Computed values

- zinc-blende GaSb (space group #216), tellurium dopant on an antimony site (Te(Sb)), charge +1, atom: Ga with 3 Sb at 2.64 to 2.65 Å and 1 Te at 2.76 Å, 2.8 Å from the defect: HSE06 ΔSCF on r2SCAN geometries (remark: such values missed their lab check, which had only other elements; one k-point can split like atoms by about 0.3 eV) core-level Ga 2p binding-energy shift (relative to the perfect crystal) 0.49 eV
- α-cristobalite SiO2(101) with 4.9 single silanols per nm², reaction O-Co(C5H5)* + iPrOH → O-Co(OiPr)* + CpH (co-reactant's ligand exchange; following O-H* + CoCp2 → O-Co(C5H5)* + CpH; the grafted Co is bonded to one O and one OH of the surface), 1.63 nm² cell: RPBE//r2SCAN+rVV10 (remark: not checked against measurements; the reference surface isn't in its lowest form; the reference surface relaxed to a lower form) adsorption energy before reaction (negative if bound) -0.36 eV
- C on Si's site near the interface of nitrided SiO2 on the polar faces of 4H-SiC, 0.9 Å into the amorphous SiO2 from interface 2, the C face, (000-1), of 4H-SiC against nitrided SiO2, at a site bonded to 1 C + 3 O: r2SCAN (remark: one site in one model; one charge is only metastable; includes a wider rearrangement of the stack; its depth differs with its charge; the same calculation in HSE06 missed its lab check) transition level above valence band of 4H-SiC (+1/0) -0.90 eV, transition level above valence band of 4H-SiC (0/-1) 3.95 eV, transition level above valence band of 4H-SiC (0/-2) 2.99 eV
- step HCOOH* → HCO* + OH* on the (211) surface of rhodium precovered with 1.7 (Cp) per nm², periodic surface cell of 1.78 square nanometres: harmonic transition-state theory on RPBE//rev-vdW-DF2 (remark: the search may have missed a lower arrangement of the layer; any barrier to entering the layer is left out) log10 of the reaction probability per collision from the gas (300 °C, if the layer doesn't block it) -9.3
- clean (100) facet of ZrN, ordered monolayer of the amine C4H11N (R-NH2 → RNH2*, R = butyl), molecular coverage 3.82 nm⁻², 2 per periodic cell: BEEF-vdW on rev-vdW-DF2 geometries (remark: this kind of calculation missed its lab check; such changes were mostly too negative; its size may be too small, as electrons can leak through the layer) change in work function on coating -0.62 eV
- α-Ge, complex of carbon at a substitutional site and bismuth at a substitutional site (C(Ge)–Bi(Ge)), at the measured lattice, charge +1, C3v symmetry, local vibrational mode: the highest of 2, 2-fold degenerate: PBEsol harmonic wavenumber (64-site cell, one k-point) 539 cm-1
- amorphous Si3N4 with 4.3 NH2 and 4.3 NH per nm², gain peak (mostly the antisymmetric C-H stretch of CH3 bonded to Si) in the infrared difference spectrum (after less before, reacting groups only, field normal to the surface, 20 cm-1 line width) of the step N-H* + SiMe3(NMe2) → N-SiMe3* + HNMe2, 1.2 nm² cell: r2SCAN+rVV10 (remark: not checked against measurements; one small patch, and a learned potential made the glass; the product may have lower forms) infrared intensity gained (per cell, as that of one line of the same height) 23 km/mol
- clean arsenic-terminated silicon (001) surface, 2×1, neutral In atom on Si's site, 2.36 nm² simulation cell: HSE06-D3(BJ)//r2SCAN+rVV10 (remark: r2SCAN+rVV10 missed its lab check) segregation energy from the ninth atomic layer to the second atomic layer (negative if favourable) -0.94 eV, segregation energy from the ninth atomic layer to the fourth atomic layer (under a dimer row) (negative if favourable) 0.26 eV, segregation energy from the ninth atomic layer to the sixth atomic layer (negative if favourable) -0.05 eV
- ZnS (space group P63mc), wurtzite structure, in tension along [0001], other stresses relaxed: PBEsol true tensile stress (at 14.1% tensile strain) 13.4 GPa, true tensile stress (at 14.6% tensile strain) 13.3 GPa, true tensile stress (at 15% tensile strain) 13.2 GPa, true tensile stress (at 15.6% tensile strain) 13.1 GPa, true tensile stress (at 16.2% tensile strain) 12.7 GPa, true tensile stress (at 17.5% tensile strain) 11.3 GPa
- non-crystalline Ti48Al12N40, from a melt-quench simulation: r2SCAN on PBEsol geometries (remark: a learned potential made the glass) density of states at the Fermi level 0.47 states/(eV atom)
- OsSi (space group #221), freestanding [110]-oriented nanowire, 1.18 nm in diameter,, Os18Si18 per period, 36 atoms in total: RPBE on rescaled r2SCAN geometries (remark: this method missed its lab check on elements' work functions) work function 4.70 eV
- GeAsSe (space group Pnna), interstitial Mn, with the pure elements as reservoirs: rev-vdW-DF2 with HSE06 band edges (remark: a lower state may be missing; not checked against measurements) formation energy with Fermi level in mid gap 0.76 eV, most stable charge with Fermi level in mid gap 2 e
- Ta at the coincidence interface of Ru(0001) with two sheets of graphene, a single solute atom per 0.82 nm², 13:16 in-plane cell ratio, misoriented by 13.9°, graphene strained -1%/-1%: r2SCAN+rVV10 (remark: not checked against measurements; an idealized interface, with no sites tried inside the graphene) segregation energy from a substitutional site in bulk Ru (negative if bound) (most stable site) -0.50 eV
- metathesis reaction SiCl3CH3 + Al(CH3)3 → SiCl2(CH3)2 + Al(CH3)2Cl in the gas phase: PBE0-D3(BJ)//ωB97X-D3(BJ) (remark: not checked against measurements) activation enthalpy at 298 K (from separated reactants, singlet path) 67.6 kJ/mol
- amorphous mixed oxide of indium, gallium and zinc in the atomic proportions 3:1:2, Zn atom (bonded to 5 O; 3.29 Å from the defect) at interstitial H (charge -1; as a hydroxyl; nearest metals In at 2.5 Å, In at 2.6 Å, Zn at 2.6 Å, Zn at 2.7 Å and Zn at 2.7 Å): r2SCAN (remark: not checked against measurements; a learned potential made the glass; metals trap two of the electrons, and in HSE06 such forms are almost never as stable as charge +1; includes a lasting rearrangement of the glass; without the cell's charged background, about 0.2 eV higher per unit of positive charge; with the core hole its sign may differ) initial-state Zn 1s binding-energy shift (relative to its element's mean in the defect-free film) -0.52 eV, initial-state Zn 1s binding-energy shift (relative to the same atom without the defect) -0.10 eV
- Hf0.5Zr0.5O2:Lu (Pca2₁, 6.25% cation-site substitution, 1.56% of O sites vacant for charge balance), (001) thin film, in-plane biaxial strain 0%, one Hf15Zr15Lu2O63 quasirandom supercell, homogeneous ferroelectric switching along the polar/spacer layer-exchange path: r2SCAN+rVV10 (remark: this method missed its lab check; real films switch at far lower fields) intrinsic coercive field from the path's steepest slope (forward) 11.0 MV/cm, intrinsic coercive field from the path's steepest slope (backward) 9.6 MV/cm